A Gd-on-Zn substitution (GdZn) in tetragonal Mg3ZnO4 (magnesium zinc oxide) (P4/mmm, No. 123) was studied in r2SCAN with HSE06 band edges (remark: 4f levels left out), where its (0/+) CTL above the VBM equals 4.49 eV and its (0/+) CTL below the CBM equals 0.03 eV. Within HSE06, O on As's site in skutterudite CoAs3 (Im-3) (remark: further charges may be stable) is found to have a (-/0) CTL above the VBM of 0.06 eV and a (-/0) CTL below the CBM of 0.55 eV. Interstitial Bi in Sr3BiN (Pm-3m) was studied in HSE06, where its (-/+) CTL above the VBM equals 0.16 eV and its (-/+) CTL below the CBM equals 0.76 eV. The P vacancy (VP) in pyrite-type PtP2 (Pa-3, No. 205) was studied in DD-RSH-CAM, where its (0/+) CTL above the VBM equals 0.30 eV, its (0/+) CTL below the CBM equals 1.09 eV, its (-/0) CTL above the VBM equals 0.60 eV, its (-/0) CTL below the CBM equals 0.79 eV, its (2-/-) CTL above the VBM equals 0.90 eV and its (2-/-) CTL below the CBM equals 0.48 eV. Within r2SCAN with HSE06 band edges, a Co-on-Cd substitution (CoCd) in monoclinic Ca9CdO10 (calcium cadmium oxide) (C2/m, No. 12) (remark: further charges may be stable) is found to have a (+/2+) CTL above the VBM of 0.96 eV. Within HSE06, the Pt vacancy (VPt) in triclinic PtSi3As2 (P1, No. 1) (Wyck. 1a, frac. coords. 0 0 0) is found to have a (-/0) CTL above the VBM of 0.53 eV and a (-/0) CTL below the CBM of 0.23 eV. An O-on-Sb substitution (OSb) in tetragonal Ga4SnSb2Se (I-42m, No. 121) was studied in HSE06, where its (-/+) CTL above the VBM equals 0.28 eV and its (-/+) CTL below the CBM equals 0.39 eV. Within r2SCAN with HSE06 band edges, a Cr-on-Zn substitution (CrZn) in orthorhombic Cd2ZnO3 (cadmium zinc oxide) (Imm2, No. 44) (remark: further charges may be stable; Its formation energy is below zero at every Fermi level, so either the crystal takes up this defect in bulk, or a competing phase that would limit it isn't listed) is found to have a (2+/3+) CTL above the VBM of 0.36 eV. Interstitial Sb in Ga4Sb3As (I-42m) was studied in HSE06, where its (-/+) CTL above the VBM equals 0.54 eV and its (-/+) CTL below the CBM equals 0.33 eV. Within HSE06, a vanadium-on-Sn substitution in monoclinic Ag2CdSnSe3S (Cm, No. 8) is found to have a (-/0) CTL above the VBM of 0.53 eV and a (-/0) CTL below the CBM of 0.29 eV. A C-on-O substitution (C_O) in β-AgVO3 (Cm, No. 8) (Wyck. 2a, frac. coords. 0.43 0 0.85) was studied in r2SCAN with HSE06 band edges, where its (3+/4+) CTL above the VBM equals 0.68 eV, its (+/2+) CTL above the VBM equals 1.60 eV and its (+/2+) CTL below the CBM equals 1.25 eV. Within r2SCAN with HSE06 band edges, a C-on-P substitution (CP) in hexagonal Ba3(BO3)P (P63/mmc, No. 194) is found to have a (+/2+) CTL above the VBM of 0.17 eV. Within HSE06, Se on Al's site in amorphous LaAlO3 (mean over sites) (remark: this method failed its lab check; a learned potential made the glass; the carrier often lies away from the defect) is found to have a (2+/3+) CTL above the VBM of 1.56 eV, a (2+/3+) CTL below the CBM of 3.71 eV, a (+/2+) CTL above the VBM of 0.73 eV, a (+/2+) CTL below the CBM of 4.54 eV, a (+/3+) CTL above the VBM of 1.14 eV and a (+/3+) CTL below the CBM of 4.13 eV. An Al–Al defect pair (AlGe–AlGe) in Ge was studied in r2SCAN, where its (-/0) CTL above the VBM equals 0.01 eV and its (2-/-) CTL above the VBM equals 0.19 eV. Within r2SCAN with HSE06 band edges, interstitial N in Sr5Ge2N6 (C2/c) (remark: further charges may be stable) is found to have a (2+/3+) CTL above the VBM of 0.49 eV and a (+/2+) CTL above the VBM of 0.76 eV. Within DD-RSH-CAM, the P vacancy (VP) in hexagonal Rb2Zn2AsP (P-6m2, No. 187) (remark: further charges may be stable) is found to have a (+/2+) CTL above the VBM of 0.06 eV, a (+/2+) CTL below the CBM of 1.36 eV, a (0/+) CTL above the VBM of 1.30 eV and a (0/+) CTL below the CBM of 0.12 eV. A Mg-on-Si substitution (MgSi) in zinc blende GeSi was studied in DD-RSH-CAM (remark: further charges may be stable), where its (2-/-) CTL above the VBM equals 0.72 eV and its (2-/-) CTL below the CBM equals 0.28 eV. A W-on-Nb substitution (WNb) in triclinic KLi4NbO5 (potassium lithium niobium oxide) (P-1, No. 2) was studied in r2SCAN with HSE06 band edges, where its (0/+) CTL above the VBM equals 4.17 eV, its (0/+) CTL below the CBM equals 1.42 eV, its (-/0) CTL above the VBM equals 5.06 eV and its (-/0) CTL below the CBM equals 0.53 eV. Within r2SCAN with HSE06 band edges, Ge on the N site (GeN) in wurtzite-derived MgGeN2 (Wyck. 4a, frac. coords. 0.1 0.14 0.41) (remark: further charges may be stable) is found to have a (+/2+) CTL above the VBM of 0.91 eV. Within HSE06, Te on the Sb site (TeSb) in monoclinic BiSb7Te12 (C2/m, No. 12) (Wyckoff 4i, at 0.39 0 0.19 in direct coordinates) (remark: further charges may be stable) is found to have a (-/+) CTL above the VBM of 0.22 eV and a (-/+) CTL below the CBM of 0.26 eV. Within DD-RSH-CAM, Sb on the As site (SbAs) in monoclinic Ca6Sb2AsP (P21/c, No. 14) is found to have a (+/2+) CTL above the VBM of 0.07 eV, a (+/2+) CTL below the CBM of 1.81 eV, a (0/+) CTL above the VBM of 0.13 eV and a (0/+) CTL below the CBM of 1.75 eV. Mn on Y's site in wakefieldite (YVO4) was studied in r2SCAN with HSE06 band edges (remark: further charges may be stable), where its (2+/3+) CTL above the VBM equals 0.40 eV and its (2+/3+) CTL below the CBM equals 4.09 eV. Interstitial As in chalcopyrite CdSiAs2 (I-42d) was studied in HSE06, where its (0/+) CTL above the VBM equals 0.96 eV, its (0/+) CTL below the CBM equals 0.47 eV, its (-/0) CTL above the VBM equals 1.06 eV and its (-/0) CTL below the CBM equals 0.37 eV. A vanadium-on-Bi substitution in triclinic SrBi6O4(PO4)4 (P-1, No. 2) (Wyckoff 2i, at 0.33 0.13 0.51 in direct coordinates) was studied in r2SCAN with HSE06 band edges, where its (+/2+) CTL above the VBM equals 2.17 eV, its (+/2+) CTL below the CBM equals 2.77 eV, its (0/+) CTL above the VBM equals 2.48 eV, its (0/+) CTL below the CBM equals 2.45 eV, its (-/0) CTL above the VBM equals 3.61 eV and its (-/0) CTL below the CBM equals 1.32 eV. An As-on-Si substitution (AsSi) in 3C-SiC was studied in HSE06 (remark: further charges may be stable), where its (0/+) CTL above the VBM equals 2.19 eV. As measured, SiC (4H, P63mc) has a defect level below the conduction band of 127 meV (for As, donor, cubic site). Within HSE06, the Ti vacancy (VTi) in triclinic CaHfTi2O7 (calcium hafnium titanium oxide) (P-1, No. 2) (Wyckoff 2i, at 0.08 0.48 0.25 in direct coordinates) is found to have a (0/+) CTL above the VBM of 1.61 eV, a (0/+) CTL below the CBM of 3.02 eV, a (-/0) CTL above the VBM of 1.84 eV and a (-/0) CTL below the CBM of 2.79 eV. Within r2SCAN with HSE06 band edges, a Nb-on-Ti substitution (NbTi) in PX-phase PbTiO3 (remark: further charges may be stable) is found to have a (0/+) CTL above the VBM of 3.31 eV and a (0/+) CTL below the CBM of 0.21 eV. Within HSE06, interstitial Rh (Rh_i) in cubic HgRh2Se4 (mercury rhodium selenide) (Fd-3m, No. 227) is found to have a (0/+) CTL above the VBM of 0.94 eV and a (0/+) CTL below the CBM of 0.01 eV. S on N's site in La5O2NS4 (C2/m) was studied in r2SCAN with HSE06 band edges (remark: further charges may be stable), where its (0/+) CTL above the VBM equals 2.23 eV and its (0/+) CTL below the CBM equals 0.04 eV. Within r2SCAN, interstitial Pt in amorphous TiO2 (mean over sites) (remark: the same calculation in HSE06 failed its lab check; a learned potential made the glass) is found to have a (3+/4+) CTL above the VBM of 0.88 eV, a (2+/3+) CTL above the VBM of 0.86 eV, a (+/2+) CTL above the VBM of 2.59 eV, a (0/+) CTL above the VBM of 1.79 eV, a (-/0) CTL above the VBM of 2.92 eV and a (2+/4+) CTL above the VBM of 0.87 eV. Interstitial Cu in amorphous Al3O3N (mean over sites) was studied in HSE06 (remark: this method failed its lab check in oxides; a learned potential made the glass), where its (+/2+) CTL above the VBM equals 0.90 eV, its (+/2+) CTL below the CBM equals 3.67 eV, its (0/+) CTL above the VBM equals 3.91 eV, its (0/+) CTL below the CBM equals 0.66 eV, its (-/0) CTL above the VBM equals 3.54 eV and its (-/0) CTL below the CBM equals 1.03 eV. A vanadium-on-Mg substitution in monoclinic MgZn2(AsO4)2 (P21/c, No. 14) was studied in r2SCAN with HSE06 band edges (remark: further charges may be stable), where its (2+/3+) CTL above the VBM equals 0.55 eV, its (2+/3+) CTL below the CBM equals 4.34 eV, its (+/2+) CTL above the VBM equals 1.80 eV, its (+/2+) CTL below the CBM equals 3.09 eV, its (0/+) CTL above the VBM equals 3.68 eV and its (0/+) CTL below the CBM equals 1.21 eV.